Computed values

the Al vacancy on the Al/Cu-terminated (20-1) surface of C2/m CuAl (ideal cut, cell with β = 125°) was studied in PBEsol + transition-state theory with r2SCAN vibrations (remark: the same calculation in r2SCAN missed its lab check on pure metals' adatoms; a lower form of the defect may exist; another, rearranged cut of this plane is lower; this ideal face wouldn't be stable in equilibrium), where its log10 of the defect diffusivity perpendicular to [0-10] in cm²/s at 300 °C equals -8.7, its log10 of the mass-transfer surface diffusivity δs·Ds in cm^3/s across [0-10] at 100 °C, stoichiometric composition equals -34.4, its log10 of the mass-transfer surface diffusivity δs·Ds in cm^3/s across [0-10] at 300 °C, stoichiometric composition equals -25.3 and its log10 of the mass-transfer surface diffusivity δs·Ds in cm^3/s across [0-10] at 400 °C, stoichiometric composition equals -22.8.
Si-Si bond cleavage in SiH2(OH)-SiF3 (a cluster model of silicon) by HF in aqueous solution (3 extra explicit H2O, [etchant] = 1 M, associative pathway) was studied in B3LYP-D4/C-PCM (remark: this method missed its lab check), where its increase in Gibbs energy at 25 °C across the pair of points setting the barrier in ωB97M-V equals 26.8 kJ/mol.
Within HSE06 hybrid DFT, B_i in an amorphous-Al2O3 stack bounded by Mo(110) electrodes, with 6.2 more O atoms per nm² (1.2 Å from the terminating plane of the electrode at interface 1, density per area 8.9×10¹³ cm⁻²) (remark: one site in one model; not checked against measurements) is found to have a formation energy at the electrode's Fermi level (against α-rhombohedral B) of -0.22 eV.
Within HSE06 on r2SCAN geometries, a Zn atom (bonded to 4 O; 3.81 Å from the defect) at an O vacancy (charge 0; the missing O was bonded to 1 Ga and 2 Zn; nearest metals Ga at 1.5 Å, Zn at 1.6 Å, Zn at 2.6 Å, Ga at 2.9 Å and Zn at 3.7 Å) in amorphous indium gallium zinc oxide with an atomic ratio of In:Ga:Zn = 1:3:6 (remark: such values missed their lab check; a learned potential made the glass; includes a lasting rearrangement of the glass) is found to have a C_Q(⁶⁷Zn) of 17.2 MHz.
CH3CH2CH3/Mo(111) was studied in r2SCAN+rVV10//rev-vdW-DF2 (remark: the same calculation in rev-vdW-DF2 missed its lab check), where its binding energy to the surface (negative if bound) equals -0.52 eV and its energy of formation from CH4(g) and H2(g) equals 0.99 eV.
Within B2GP-PLYP-D3(BJ)//ωB97X-D3(BJ), gaseous Ru(tBu-dad) (name: (1,4-di-tert-butyl-1,4-diazabutadiene)ruthenium) (remark: not checked against measurements) is found to have a negative-ion vertical detachment energy of 0.56 eV.
Os_i in Si (charge +1, spin 1/2, about D2d symmetry, nucleus: Os with 10 Si at 2.45 to 2.75 Å, part of the defect and with the most spin) was studied in PBEsol on HSE06 geometries (remark: sensitive to the k-mesh), where its net spin within the atom's Voronoi cell equals 0.275 electrons.
interstitial N2 in a-InGaZnO with In:Ga:Zn = 10:1:1 (n-type limit with EF at the CBM, vs. N2 gas) was studied in HISS (remark: a learned potential made the glass; not checked against measurements; without dispersion), where its std. dev. of E_form over sites bordering voids at charge 0 equals 0.47 eV.
A Zn atom (bonded to 3 O and 1 H; to 3 O without the defect; 1.78 Å from the defect) at interstitial H (charge -1; as H on metal; nearest metals Zn at 1.6 Å, Zn at 1.8 Å, Zn at 1.9 Å, Zn at 3.3 Å and Zn at 3.4 Å) in amorphous Ga-Zn oxide (Ga:Zn = 1:5) was studied in HSE06 on r2SCAN geometries (remark: such values missed their lab check; a learned potential made the glass; usually not the lowest form at this charge), where its C_Q(⁶⁷Zn) equals -27.2 MHz.
C at a vacancy trap on the Zr sublattice of ZrN (Fm-3m, cubic) (C adjacent to 1 N, with N of the host shifted off the regular lattice sites) was studied in r2SCAN meta-GGA (remark: rough, from a coarse k-mesh), where its Ω_rel equals 3.0 Å^3.
the gas-phase protolysis RuCp2 + HI → RuCpI + CpH was studied in ωB97M-V//ωB97X-D3(BJ) (remark: this method missed its lab check on activation energies; the saddle lies below the separated products), where its enthalpy of the singlet transition state relative to the separated reactants at 298 K equals 125.3 kJ/mol.
Within PBE0-D3(BJ) on r2SCAN+rVV10 geometries, the reaction Al-O + H2O → Al-OH + H-O of one molecule with one Al-O bond in non-crystalline MgAl2O4 (one bond selected for low product energy, r = 1.75 Å, CN(attacked Al) = 4 O, CN(leaving O) = 2 Al + 1 Mg, angles to the bond at the leaving atom 96° and 132°) (remark: the same calculation in r2SCAN+rVV10 missed its lab check on reaction energies; a learned potential made the glass; other bonds change too; the search is unsure in glasses with a metal; the molecule falls apart with no barrier; the attacked bond doesn't fully break; includes a lasting rearrangement of the glass) is found to have an E(product) − E(empty glass) − E(free molecule) of -1.25 eV.
Within r2SCAN-D4//PBE0-D3(BJ), the gas-phase reaction AlEt3(C2H4) → AlEt3 + C2H4 (remark: this method missed its lab check; a ligand is only loosely held) is found to have a BDE_298 of 38.1 kJ/mol.
the gas-phase dissociation Sn(OH)(dmap)⁻ (rearranged) → Sn(dmap)⁻ (rearranged) + OH (dmap: 1-dimethylamino-2-propoxo) was studied in ωB97M-V//ωB97X-D3(BJ) (remark: not checked against measurements; the ion is at best metastable; a dipole-bound anion wouldn't show in this basis), where its ΔE_diss(0 K) equals 3.87 eV.
Within PBEsol on HSE06 geometries, the model's 20 Al atoms bonded to five O in the amorphous Al2O3 in a stack of o-Hf0.5Zr0.5O2(100) on a-Al2O3 (remark: atoms' shifts narrowly missed their lab check; one small model of the interface; the alloy is an ordered stand-in; the frozen core made Al's shifts 12% off in test molecules) is found to have an average initial-state aluminum 2p core-level binding energy shift with respect to the mean line position within the amorphous Al2O3 of 0.07 eV, a lower end of the range of initial-state Al 2p binding energy shifts from the average line inside the amorphous Al2O3 of -0.27 eV and a max initial-state ΔEB(Al 2p) relative to the average EB inside the amorphous Al2O3 of 0.62 eV.
the gas-phase dissociative electron attachment e⁻ + SnOBr2 → SnOBr + Br⁻ was studied in B2GP-PLYP-D3(BJ)//ωB97X-D3(BJ) (remark: not checked against measurements), where its Eth (thermochemical, 0 K) equals -0.77 eV.
thorium at the Σ3 (112)[1-10] symmetric tilt grain boundary in fcc iridium (solute coverage of one atom per 0.72 nm²) was studied in r2SCAN meta-GGA (remark: not checked against measurements), where its surface segregation energy from a substitutional site in bulk Ir, solute left at its as-cleaved site (negative if bound) equals -4.28 eV.
Within r2SCAN meta-GGA, the substitutional-interstitial Rh-O pair (Rh on the Cu site) in Cu (Fm-3m, cubic) (cell with 108 lattice sites, defect–defect distance 4.06 Å, 1 bridging host atom, O 6-fold coordinated to Cu) is found to have a d_min(O-Cu) of 1.96 Å.
Within harmonic transition-state theory on RPBE//rev-vdW-DF2, the reaction SiFI3* → SiI3* + F* on Si-terminated C54-TiSi2(111) (remark: the path may rise further; only an estimate, as no saddle converged; further bonds break past the saddle; the reactant is unbound in this method, so this means little) is found to have a 200 °C forward rate constant, log10(k/s⁻¹) of 8.5, a 300 °C forward rate constant, log10(k/s⁻¹) of 9.2 and a 400 °C forward rate constant, log10(k/s⁻¹) of 9.7.
Within CCSD(T)//ωB97X-D3(BJ), dissociative electron ionisation of an isolated MoO2H molecule into MoO2⁺, atomic hydrogen and 2 outgoing electrons (remark: not checked against measurements; some of this molecule's thresholds have a large triples correction) is found to have an Eth (thermochemical, 0 K) of 11.53 eV.
In-doped wurtzite Ga0.75Sc0.25N with In on 8.33% of cation sites (σ = 0, single SQS configuration, Ga32Sc12In4N48) was studied in r2SCAN meta-GGA (remark: not checked against measurements), where its static dielectric constant perpendicular to c at fixed strain equals 10.65 and its static dielectric constant along c at fixed strain equals 12.78.
bond cleavage in N2O* yielding NO* and N* on the (0001) facet of Ru after preadsorption of 1.9 C5H4Et per nm² (slab area 1.59 × 10⁻¹⁴ cm² per cell) was studied in harmonic transition-state theory on rev-vdW-DF2 (remark: this method missed its lab check on clean surfaces' barriers), where its 200 °C forward rate constant, log10(k/s⁻¹) equals 11.4, its 300 °C forward rate constant, log10(k/s⁻¹) equals 11.7, its 400 °C forward rate constant, log10(k/s⁻¹) equals 11.9, its log10 of the reverse rate coefficient in s⁻¹ per surface site at 300 °C, for unit coverages of the reacting species equals -5.0 and its common logarithm of the reaction probability per surface collision from the gas phase at 300 °C, layer blocking not included equals 0.0.
A Zn atom (bonded to 4 O; 3.48 Å from the defect) at an O vacancy (charge 0; the missing O was bonded to 2 In and 1 Ga; nearest metals Ga at 1.5 Å, In at 1.8 Å, Zn at 3.2 Å, In at 3.3 Å and Zn at 3.4 Å) in amorphous In-Ga-Zn oxide (In:Ga:Zn = 5:1:6) was studied in HSE06 on r2SCAN geometries (remark: such values missed their lab check; a learned potential made the glass; includes a lasting rearrangement of the glass), where its C_Q(⁶⁷Zn) equals -21.3 MHz.
Within transition-state theory on rev-vdW-DF2//r2SCAN+rVV10, the reaction [C4H9S]* + MoCl5 → Cl* + [C4H9S]MoCl4* at a full inhibitor layer of butanethiol (bound by BuSH → C4H9S* + ½ H2; 5.6 per nm²) on bare TiN(100) (1.78 nm² cell, gas at 10 Pa) (remark: not checked against measurements; from a constrained structure, not a true saddle; in the adsorbed product the ligand only bridges to the surface; other bonds change too; the adsorbed precursor is ionized, so this holds only at about one per cell; the product can fall back, so it assumes a further step that takes 1 s; the reference layer relaxed to a lower form; the top may be a constrained point on the way into the layer; with estimated vibrations) is found to have a base-10 logarithm of the per-site net rate in s⁻¹ at 250 °C, assuming no competing reactions of -24.2, a base-10 logarithm of the per-site net rate in s⁻¹ at 400 °C, assuming no competing reactions of -22.2 and a base-10 logarithm of the per-site net rate in s⁻¹ at 550 °C, assuming no competing reactions of -20.8.
an isolated pair of neutral V and Re atoms (lowest electronic state found, relative to the separate atoms) was studied in scalar-relativistic r2SCAN (remark: not checked against measurements), where its interaction energy ΔE_int at 0.7 Å equals 662.5 eV, its interaction energy ΔE_int at 0.8 Å equals 371.4 eV and its interaction energy ΔE_int at 0.9 Å equals 212.0 eV.
Within PBE0-D3(BJ), the gas-phase reaction AuMe3(PF3) → AuMe3 + PF3 (remark: this method missed its lab check) is found to have a BDE_298 of 115.6 kJ/mol and a ΔS_rxn at 298 K and 1 bar of 162 J/(mol K).
Within r2SCAN+rVV10, zinc blende Zn0.67Mg0.33O doped with 16.7% Be on the cation sites (σ = 0, single SQS configuration, Zn24Mg16Be8O48) is found to have an average effective coordination number of O of 3.6 and an average first-shell bond length of O of 1.885 Å.
Sc-site Cr at the (111) superlattice intrinsic stacking fault in Al3Sc (Pm-3m, cubic) (fault vector 1/3[-1-12]) was studied in RPBE on r2SCAN geometries (remark: not checked against measurements; the reference site may not be converged), where its segregation energy at the site closest to the fault plane (negative = bound) equals -0.155 eV.
the gas-phase dissociation CrO2Me2⁻ → Cr(O)Me2 + O⁻ was studied in ωB97M-V//ωB97X-D3(BJ) (remark: not checked against measurements; unsure, as CCSD(T) disagrees; the double hybrid and the other functionals disagree), where its ΔE_diss(0 K) equals 5.92 eV.
Within r2SCAN meta-GGA, an O atom (bonded to 1 In, 2 Ga and 1 Zn; to 1 In, 1 Ga and 1 Zn without the defect; 2.47 Å from the defect) at interstitial H (charge -1; as H on metal; nearest metals In at 1.8 Å, Ga at 2.1 Å, Ga at 2.6 Å, Ga at 2.8 Å and Ga at 2.8 Å) in amorphous InGaZnO4 cooled from the melt at 3 K/ps (remark: such values missed their lab check; a learned potential made the glass; usually not the lowest form at this charge; includes a lasting rearrangement of the glass) is found to have a C_Q(¹⁷O) of 1.80 MHz and an asymmetry parameter of the nuclear quadrupole interaction of 0.75.
Within r2SCAN meta-GGA, Ir_i in monoclinic HfO2 (charge +3, atom: Ir with 6 O at 2.03 to 2.17 Å and 2 Hf at 2.60 Å, part of the defect) is found to have an Ir Bader charge q (ground state) of 1.15 e.
An O atom (bonded to 1 Ga and 2 Zn; to 1 In, 1 Ga and 2 Zn without the defect; 2.75 Å from the defect) at interstitial H (charge -1; as H on metal; nearest metals Zn at 1.7 Å, In at 1.9 Å, Zn at 2.7 Å, Ga at 2.9 Å and Zn at 3.4 Å) in amorphous In-Ga-Zn oxide (In:Ga:Zn = 1:1:2) was studied in HSE06 on r2SCAN geometries (remark: such values missed their lab check; a learned potential made the glass; usually not the lowest form at this charge; includes a lasting rearrangement of the glass), where its C_Q(¹⁷O) equals -3.01 MHz.